diplatinum silicide (#139), silicon vacancy paired with interstitial nitrogen, in a hole beside the vacant site | r2SCAN + defect scattering theory (remark: not checked against measurements) | residual resistivity in the dilute limit (averaged over directions): 25.2 μΩ cm per at.% | residual resistivity in the dilute limit (along a): 31.8 μΩ cm per at.% | residual resistivity in the dilute limit (along c): 12.1 μΩ cm per at.%
dinickel silicide (#62), nickel vacancy paired with interstitial oxygen, vacancy on the 4c Ni site whose nearest neighbor is Si at 2.32 Å | PBEsol + defect scattering theory (remark: not checked against measurements) | residual resistivity in the dilute limit (averaged over directions): 26.8 μΩ cm per at.%